According to r²SCAN, an O atom (bonded to 1 In, 2 Ga and 1 Zn at 1.87 to 2.24 Å) in non-crystalline In–Ga–Zn oxide with [In]:[Ga]:[Zn] = 4:1:1 (quenched structure 5, no defects) (remark: such values missed their lab check; a learned potential made the glass) has a ¹⁷O quadrupolar coupling constant C_Q of 2.92 MHz and an asymmetry parameter of the nuclear quadrupole interaction of 0.23. At the HSE06 on r²SCAN geometries level, an O atom (bonded to 3 In and 1 Ga; 2.97 Å from the defect) at interstitial H (charge +1; as a hydroxyl; nearest metals In at 2.5 Å, In at 2.6 Å, In at 2.7 Å, In at 2.7 Å and Ga at 3.2 Å) in amorphous In-Ga-O with In:Ga = 2:1 (remark: such values missed their lab check; a learned potential made the glass) shows a ¹⁷O quadrupolar coupling constant C_Q of 2.79 MHz. According to HSE06 on r²SCAN geometries, an O atom (bonded to 1 In and 2 Zn at 1.92 to 2.02 Å) in non-crystalline In–Ga–Zn oxide with [In]:[Ga]:[Zn] = 2:3:1 (quenched structure 4, no defects) (remark: such values missed their lab check; a learned potential made the glass) has a ¹⁷O quadrupolar coupling constant C_Q of 4.65 MHz. According to LAK on r²SCAN geometries, an O atom (bonded to 1 Ga and 2 Zn; to 1 Ga and 3 Zn without the defect; 2.36 Å from the defect) at interstitial H (charge +1; as a hydroxyl; nearest metals Ga at 2.4 Å, Zn at 2.6 Å, Ga at 2.7 Å, Zn at 2.9 Å and Ga at 3.1 Å) in amorphous Ga-Zn oxide (Ga:Zn = 1:1) (remark: such values missed their lab check; a learned potential made the glass) has a ¹⁷O quadrupolar coupling constant C_Q of 4.50 MHz. According to HSE06 on r²SCAN geometries, an O atom (bonded to 2 In and 1 Zn; to 2 In and 2 Zn without the defect; 3.93 Å from the defect) at an O vacancy holding one H (charge -1; as H on metal; the missing O was bonded to 1 In, 1 Ga and 2 Zn; nearest metals Zn at 1.6 Å, Zn at 1.8 Å, Ga at 2.2 Å, In at 2.3 Å and Zn at 2.6 Å) in non-crystalline In–Ga–Zn oxide with [In]:[Ga]:[Zn] = 1:3:6 (remark: such values missed their lab check; a learned potential made the glass; it may ionize in a larger cell; metals trap two of the electrons, and in HSE06 such forms are almost never as stable as charge +1) has a ¹⁷O quadrupolar coupling constant C_Q of 4.71 MHz. According to HSE06 on r²SCAN geometries, an O atom (bonded to 4 Zn; 3.10 Å from the defect) at an O vacancy holding one H (charge +1; as H on metal; the missing O was bonded to 4 Zn; nearest metals Zn at 1.7 Å, Zn at 1.9 Å, Zn at 2.1 Å, Zn at 2.4 Å and Zn at 3.4 Å) in amorphous Ga-Zn-O with Ga:Zn = 1:2 (remark: such values missed their lab check; a learned potential made the glass; the sign means little, as η is near 1) has a ¹⁷O quadrupolar coupling constant C_Q of 2.25 MHz. According to r²SCAN, an O atom (bonded to 1 In and 3 Ga; 3.88 Å from the defect) at an O vacancy (charge +2; the missing O was bonded to 3 In and 1 Ga; nearest metals Ga at 2.3 Å, In at 2.3 Å, In at 2.4 Å, In at 2.7 Å and Ga at 2.9 Å) in amorphous In-Ga-O with In:Ga = 1:2 (remark: such values missed their lab check; a learned potential made the glass) has a ¹⁷O quadrupolar coupling constant C_Q of 3.39 MHz and an asymmetry parameter of the nuclear quadrupole interaction of 0.73. At the LAK on r²SCAN geometries level, an O atom (bonded to 2 In, 1 Ga and 1 Zn; 3.98 Å from the defect) at interstitial H (charge +1; as a hydroxyl; nearest metals Ga at 2.4 Å, In at 2.6 Å, Ga at 2.7 Å, Ga at 3.1 Å and Ga at 3.2 Å) in non-crystalline In–Ga–Zn oxide with [In]:[Ga]:[Zn] = 3:2:1 (remark: such values missed their lab check; a learned potential made the glass; includes a lasting rearrangement of the glass) shows a ¹⁷O quadrupolar coupling constant C_Q of 4.52 MHz. At the r²SCAN level, an O atom (bonded to 3 Ga at 1.83 to 2.17 Å) in amorphous In-Ga-O with In:Ga = 1:5 (quenched structure 4, no defects) (remark: such values missed their lab check; a learned potential made the glass) shows a ¹⁷O quadrupolar coupling constant C_Q of 4.77 MHz and an asymmetry parameter of the nuclear quadrupole interaction of 0.82. According to r²SCAN, an O atom (bonded to 1 In, 1 Ga and 1 Zn; 2.98 Å from the defect) at interstitial H (charge -1; as H on metal; nearest metals Ga at 1.6 Å, Zn at 1.8 Å, Ga at 2.8 Å, Ga at 2.9 Å and In at 3.1 Å) in amorphous In-Ga-Zn oxide (In:Ga:Zn = 1:4:1) (remark: such values missed their lab check; a learned potential made the glass; usually not the lowest form at this charge; includes a lasting rearrangement of the glass) has a ¹⁷O quadrupolar coupling constant C_Q of -4.85 MHz and an asymmetry parameter of the nuclear quadrupole interaction of 0.85. According to r²SCAN, an O atom (bonded to 4 Zn at 1.92 to 2.02 Å) in amorphous In-Zn-O with In:Zn = 1:3 (quenched structure 6, no defects) (remark: such values missed their lab check; a learned potential made the glass; the sign means little, as η is near 1) has a ¹⁷O quadrupolar coupling constant C_Q of -2.72 MHz and an asymmetry parameter of the nuclear quadrupole interaction of 0.91. According to LAK on r²SCAN geometries, an O atom (bonded to 2 Ga and 1 Zn; 2.57 Å from the defect) at an O vacancy with two H 2.7 and 4.2 Å away (charge +2; as one H on metal and a hydroxyl; the missing O was bonded to 3 Ga; the metals nearest to the vacant site are Ga at 2.0 Å, Ga at 2.1 Å, Ga at 2.4 Å, Ga at 2.8 Å and Ga at 3.4 Å) in amorphous Ga-Zn oxide (Ga:Zn = 5:1) (remark: such values missed their lab check; a learned potential made the glass) has a ¹⁷O quadrupolar coupling constant C_Q of -5.12 MHz. According to r²SCAN, an O atom (bonded to 3 Zn at 1.82 to 1.91 Å) in amorphous Ga-Zn oxide (Ga:Zn = 1:5) (defect-free, quenched sample 7) (remark: such values missed their lab check; a learned potential made the glass) has a ¹⁷O quadrupolar coupling constant C_Q of 4.46 MHz and an asymmetry parameter of the nuclear quadrupole interaction of 0.35. At the LAK on r²SCAN geometries level, an O atom (bonded to 1 In and 2 Ga; 3.27 Å from the defect) at interstitial H (charge -1; as a hydroxyl; nearest metals Zn at 2.4 Å, Ga at 2.4 Å, Zn at 2.4 Å, Zn at 2.7 Å and Ga at 3.1 Å) in non-crystalline In–Ga–Zn oxide with [In]:[Ga]:[Zn] = 2:1:3 (remark: such values missed their lab check; a learned potential made the glass; it may ionize in a larger cell; metals trap two of the electrons, and in HSE06 such forms are almost never as stable as charge +1) shows a ¹⁷O quadrupolar coupling constant C_Q of 4.39 MHz. According to HSE06 on r²SCAN geometries, an O atom (bonded to 2 In and 1 Zn; 2.63 Å from the defect) at an O vacancy holding one H (charge +1; as H on metal; the missing O was bonded to 3 In; nearest metals In at 2.0 Å, In at 2.0 Å, In at 2.2 Å, Zn at 3.3 Å and In at 3.6 Å) in amorphous In-Zn-O with In:Zn = 5:1 (remark: such values missed their lab check; a learned potential made the glass) has a ¹⁷O quadrupolar coupling constant C_Q of 4.76 MHz. At the r²SCAN level, an O atom (bonded to 3 In at 2.06 to 2.22 Å) in amorphous In₂O₃ (quenched structure 7, no defects) (remark: such values missed their lab check; a learned potential made the glass) shows a ¹⁷O quadrupolar coupling constant C_Q of -1.47 MHz and an asymmetry parameter of the nuclear quadrupole interaction of 0.85. According to HSE06 on r²SCAN geometries, an O atom (bonded to 1 Ga and 3 Zn; 2.86 Å from the defect) at interstitial H (charge -1; as a hydroxyl; nearest metals Zn at 2.3 Å, Zn at 2.5 Å, Zn at 2.5 Å, Zn at 2.6 Å and Zn at 2.9 Å) in non-crystalline In–Ga–Zn oxide with [In]:[Ga]:[Zn] = 1:1:4 (remark: such values missed their lab check; a learned potential made the glass; metals trap two of the electrons, and in HSE06 such forms are almost never as stable as charge +1; includes a lasting rearrangement of the glass) has a ¹⁷O quadrupolar coupling constant C_Q of -2.96 MHz. At the r²SCAN level, an O atom (bonded to 2 Ga and 1 Zn; 3.24 Å from the defect) at an O vacancy (charge 0; the missing O was bonded to 2 Ga and 1 Zn; nearest metals Ga at 1.5 Å, Ga at 1.7 Å, Zn at 2.0 Å, Zn at 3.5 Å and Ga at 3.6 Å) in non-crystalline In–Ga–Zn oxide with [In]:[Ga]:[Zn] = 1:1:2 (remark: such values missed their lab check; a learned potential made the glass) shows a ¹⁷O quadrupolar coupling constant C_Q of 4.82 MHz and an asymmetry parameter of the nuclear quadrupole interaction of 0.64. According to r²SCAN, an O atom (bonded to 2 In and 2 Ga; 3.17 Å from the defect) at an O vacancy with one H 3.2 Å away (charge -1; as H on metal; the missing O was bonded to 3 In and 1 Ga; the metals nearest to the vacant site are Ga at 1.7 Å, In at 1.8 Å, In at 2.5 Å, Ga at 3.6 Å and Ga at 3.7 Å) in amorphous In-Ga oxide (In:Ga = 1:1) (remark: such values missed their lab check; a learned potential made the glass; metals trap two of the electrons, and in HSE06 such forms are almost never as stable as charge +1) has a ¹⁷O quadrupolar coupling constant C_Q of 2.27 MHz and an asymmetry parameter of the nuclear quadrupole interaction of 0.34. At the HSE06 on r²SCAN geometries level, an O atom (bonded to 2 In and 2 Zn; 2.97 Å from the defect) at an O vacancy (charge +2; the missing O was bonded to 3 In; nearest metals In at 2.4 Å, In at 2.5 Å, In at 3.0 Å, Zn at 3.1 Å and In at 3.2 Å) in amorphous In-Ga-Zn oxide (In:Ga:Zn = 3:1:1) (remark: such values missed their lab check; a learned potential made the glass) shows a ¹⁷O quadrupolar coupling constant C_Q of 2.50 MHz. At the r²SCAN level, an O atom (bonded to 1 In, 2 Ga and 1 Zn at 1.89 to 2.35 Å) in amorphous In-Ga-Zn oxide (In:Ga:Zn = 1:2:1) (defect-free, quenched sample 8) (remark: such values missed their lab check; a learned potential made the glass) shows a ¹⁷O quadrupolar coupling constant C_Q of 3.38 MHz and an asymmetry parameter of the nuclear quadrupole interaction of 0.53. According to HSE06 on r²SCAN geometries, an O atom (bonded to 4 Zn; 3.41 Å from the defect) (the higher in coupling of 2 such) at interstitial H (charge +1; as a hydroxyl; nearest metals Zn at 2.2 Å, Zn at 2.4 Å, Zn at 2.6 Å, Zn at 2.7 Å and In at 2.8 Å) in amorphous In-Zn-O with In:Zn = 1:5 (remark: such values missed their lab check; a learned potential made the glass) has a ¹⁷O quadrupolar coupling constant C_Q of 3.20 MHz. At the LAK on r²SCAN geometries level, an O atom (bonded to 2 Ga and 1 Zn; 3.93 Å from the defect) at interstitial H (charge +1; as a hydroxyl; nearest metals Ga at 2.2 Å, Ga at 2.4 Å, Ga at 2.6 Å, Ga at 3.1 Å and Zn at 3.3 Å) in amorphous Ga-Zn-O with Ga:Zn = 2:1 (remark: such values missed their lab check; a learned potential made the glass) shows a ¹⁷O quadrupolar coupling constant C_Q of 5.00 MHz. According to r²SCAN, an O atom (bonded to 1 In and 3 Zn; 3.14 Å from the defect) at an O vacancy holding one H (charge +1; as H on metal; the missing O was bonded to 4 Zn; nearest metals Zn at 1.9 Å, Zn at 1.9 Å, Zn at 2.4 Å, Zn at 3.1 Å and Zn at 3.2 Å) in amorphous In-Zn-O with In:Zn = 1:2 (remark: such values missed their lab check; a learned potential made the glass) has a ¹⁷O quadrupolar coupling constant C_Q of 3.22 MHz and an asymmetry parameter of the nuclear quadrupole interaction of 0.59. According to LAK on r²SCAN geometries, an O atom (bonded to 3 In; 3.99 Å from the defect) at an O vacancy (charge +2; the missing O was bonded to 3 In; nearest metals In at 2.0 Å, In at 2.3 Å, Zn at 3.3 Å, In at 3.3 Å and In at 3.6 Å) in amorphous In-Zn oxide (In:Zn = 2:1) (remark: such values missed their lab check; a learned potential made the glass; the structure isn't a minimum in HSE06; includes a lasting rearrangement of the glass) has a ¹⁷O quadrupolar coupling constant C_Q of 4.55 MHz. At the r²SCAN level, an O atom (neighbours Ga at 1.86 Å (which has 3 O), In at 2.06 Å (5 O), In at 2.21 Å (5 O); 2.45 Å from the defect) at an O vacancy holding one H (charge -1; as H on metal; the missing O was bonded to 2 In and 2 Ga; nearest metals Ga at 1.8 Å, In at 2.3 Å, In at 2.6 Å, Ga at 3.4 Å and Ga at 3.5 Å) in amorphous In-Ga oxide (In:Ga = 3:1) (remark: such values missed their lab check; a learned potential made the glass; the structure isn't a minimum in HSE06; it may ionize in a larger cell; metals trap two of the electrons, and in HSE06 such forms are almost never as stable as charge +1; includes a lasting rearrangement of the glass) shows a ¹⁷O quadrupolar coupling constant C_Q of 6.15 MHz and an asymmetry parameter of the nuclear quadrupole interaction of 0.29. At the LAK on r²SCAN geometries level, an O atom (bonded to 1 In and 3 Zn; 2.81 Å from the defect) at an O vacancy holding one H (charge -1; as H on metal; the missing O was bonded to 3 In and 1 Zn; nearest metals In at 2.0 Å, In at 2.0 Å, Zn at 2.3 Å, In at 2.5 Å and In at 3.7 Å) in non-crystalline In–Ga–Zn oxide with [In]:[Ga]:[Zn] = 5:1:3 (remark: such values missed their lab check; a learned potential made the glass; it may ionize in a larger cell; metals trap two of the electrons, and in HSE06 such forms are almost never as stable as charge +1) shows a ¹⁷O quadrupolar coupling constant C_Q of 2.53 MHz. At the HSE06 on r²SCAN geometries level, an O atom (bonded to 3 In and 1 Ga; 2.97 Å from the defect) at an O vacancy with one H 4.4 Å away (charge -1; as H on metal; the missing O was bonded to 3 In; the metals nearest to the vacant site are In at 1.5 Å, In at 2.2 Å, Ga at 2.5 Å, In at 2.7 Å and In at 3.5 Å) in non-crystalline In–Ga–Zn oxide with [In]:[Ga]:[Zn] = 3:1:2 (remark: such values missed their lab check; a learned potential made the glass; it may ionize in a larger cell; metals trap two of the electrons, and in HSE06 such forms are almost never as stable as charge +1; includes a lasting rearrangement of the glass) shows a ¹⁷O quadrupolar coupling constant C_Q of 2.89 MHz. According to HSE06 on r²SCAN geometries, an O atom (bonded to 2 In and 2 Zn at 2.06 to 2.17 Å) in amorphous In-Ga-Zn oxide (In:Ga:Zn = 5:1:6) (defect-free, quenched sample 6) (remark: such values missed their lab check; a learned potential made the glass) has a ¹⁷O quadrupolar coupling constant C_Q of -2.08 MHz. At the LAK on r²SCAN geometries level, an O atom (bonded to 2 In and 2 Zn; 3.18 Å from the defect) at an O vacancy with one H 2.2 Å away (charge -1; as H on metal; the missing O was bonded to 2 In and 2 Ga; the metals nearest to the vacant site are In at 1.5 Å, Zn at 1.7 Å, In at 2.3 Å, Ga at 2.8 Å and Ga at 3.7 Å) in non-crystalline In–Ga–Zn oxide with [In]:[Ga]:[Zn] = 4:2:3 (remark: such values missed their lab check; a learned potential made the glass; metals trap two of the electrons, and in HSE06 such forms are almost never as stable as charge +1) shows a ¹⁷O quadrupolar coupling constant C_Q of 1.04 MHz. At the r²SCAN level, an O atom (bonded to 1 In and 3 Zn; 2.84 Å from the defect) at interstitial H (charge -1; as a hydroxyl; nearest metals Zn at 2.5 Å, Zn at 2.6 Å, Zn at 2.7 Å, In at 2.9 Å and Zn at 3.2 Å) in amorphous In-Zn-O with In:Zn = 1:1 (remark: such values missed their lab check; a learned potential made the glass; it may ionize in a larger cell; metals trap two of the electrons, and in HSE06 such forms are almost never as stable as charge +1; the sign means little, as η is near 1) shows a ¹⁷O quadrupolar coupling constant C_Q of 2.85 MHz and an asymmetry parameter of the nuclear quadrupole interaction of 0.92.